We ran r2SCAN on Pd on Cd's site in zinc-blende CdTe (space group F-43m) (net spin 2 μB at charge 0 and 1 μB at charge -1) (remark: this method missed its lab check) and found that its transition level above valence band (0/-1) is 0.66 eV and its transition level below conduction band (0/-1) is 0.51 eV. When HCN adsorbed on Al/Co-terminated CoAl(110) precovered with 14.3 Al per nm² (0.91 nm² cell) is calculated with optB88-vdW//rev-vdW-DF2 (remark: the same calculation in rev-vdW-DF2 missed its lab check on clean surfaces), the adsorption energy (negative if bound) is -1.79 eV and the change in adsorption energy from the clean surface (positive if weaker) is 0.38 eV. When the reaction Cu(dmap)2* + H* → Cu(dmap)* + Hdmap* on Al/Cu-terminated θ-CuAl2(101) (Hdmap: 1-dimethylamino-2-propanol, dmap: 1-dimethylamino-2-propoxide) is calculated with harmonic transition-state theory on r²SCAN+rVV10//rev-vdW-DF2 (remark: the same calculation in rev-vdW-DF2 missed its lab check on barriers; a bond is so stretched that an adsorbate may be little more than its pieces; the barrier may be far too high, as the path may not begin at the reactant's lowest pose; only an estimate, as no saddle converged), the log10 of the forward rate constant in s⁻¹ (200 °C, per site at unit coverages) is 4.7, the log10 of the forward rate constant in s⁻¹ (300 °C, per site at unit coverages) is 6.1 and the log10 of the forward rate constant in s⁻¹ (400 °C, per site at unit coverages) is 7.1. When a Pd atom occupying a Hf lattice site (Pd_Hf) in monoclinic hafnium dioxide (charge -3, spin 1/2, about C1 symmetry, nucleus: Hf with 7 O at 2.05 to 2.32 Å, 2.91 Å from the atom with the most spin) is calculated with r²SCAN on HSE06 geometries, the net spin on the atom (in its Voronoi cell) is -0.004 electrons. When cyclo[CCHCHCHCH] adsorbed on Mo/N-terminated β-Mo2N(001) is calculated with optB88-vdW//rev-vdW-DF2 (remark: the same calculation in rev-vdW-DF2 missed its lab check), the formation energy (against CH4(g) and H2(g)) is 4.17 eV. When an O atom (bonded to 2 Ga and 1 Zn; 3.33 Å from the defect) at interstitial H (charge -1; as a hydroxyl; nearest metals Ga at 2.4 Å, Zn at 2.5 Å, Zn at 2.6 Å, Zn at 2.6 Å and Ga at 2.7 Å) in amorphous GaZnO_x (Ga/Zn = 2/1) is calculated with r2SCAN (remark: not checked against measurements; a learned potential made the glass; metals trap two of the electrons; includes a lasting rearrangement of the glass; without the cell's charged background, about 0.2 eV higher per unit of positive charge; with the core hole its sign may differ), the initial-state O 1s binding-energy shift (relative to its element's mean in the defect-free film) is 0.21 eV and the initial-state O 1s binding-energy shift (relative to the same atom without the defect) is 0.19 eV. When the reactant complex for oxidative addition of HBr to Rh(acac)(CO) in the gas phase, giving RhH(acac)Br(CO) (singlet; acac: acetylacetonate) is calculated with PW6B95-D3(BJ)//ωB97X-D3(BJ) (remark: not checked against measurements), the enthalpy at 298 K relative to the separated reactants is -79.4 kJ/mol. When an O atom (bonded to C; one of 4 alike) of intact adsorbed Mo(CO)6 on clean anatase TiO2(101) surface (surface concentration Γ = 0.86 nm⁻²) is calculated with PBEsol ΔSCF on r²SCAN+rVV10 geometries (remark: its lab check passed, but had no case like this), the core-level O 1s binding energy (from the vacuum level of the adsorbate-free surface, calibrated to one measured line) is 539.43 eV and the core-level O 1s binding-energy shift (relative to the substrate's own line) is 3.76 eV. We ran r²SCAN on HSE06 geometries on a La atom occupying an Al lattice site complexed with a La atom occupying an Al lattice site (La_Al–La_Al) in alpha-aluminium oxide (charge +1, spin 1/2, about C1 symmetry, nucleus: La with 10 O at 2.15 to 3.01 Å, part of the defect, 4.11 Å from the atom with the most spin) (remark: the isotropic part lacks core polarization) and found that its isotropic ¹³⁹La hyperfine coupling a is 45.0 MHz and its axial ¹³⁹La hyperfine coupling b (A∥ = a + 2b) is 63.5 MHz. When an SnS-type monolayer of Sn2SeTe (Sn and Se above, Sn and Te below) (structure relaxed starting from a polar configuration) is calculated with PBEsol (remark: not checked against measurements), the calculated band gap is 0.53 eV. We ran HSE06 on r²SCAN geometries on an O atom (bonded to 2 In, 1 Ga and 1 Zn; 3.51 Å from the defect) at an O vacancy (charge 0; the missing O was bonded to 2 In and 2 Zn; nearest metals Zn at 1.5 Å, In at 1.9 Å, In at 2.3 Å, Zn at 2.3 Å and Zn at 3.5 Å) in amorphous In-Ga-Zn-O (In:Ga:Zn = 3:1:1) (remark: such values missed their lab check; a learned potential made the glass; it may ionize in a larger cell) and found that its quadrupole coupling C_Q of ¹⁷O is -1.31 MHz. We ran r²SCAN+rVV10//rev-vdW-DF2 on the dissociation of adsorbed H2O to adsorbed OH and H on Ru(0001) with 2.5 preadsorbed acetylacetonate ligands per nm² (1.59 nm² cell, acac: acetylacetonate) (remark: the same calculation in rev-vdW-DF2 missed its lab check on clean surfaces' barriers; any barrier to entering the layer is left out) and found that its energy of the transition state relative to the gas-phase reactant is 0.01 eV.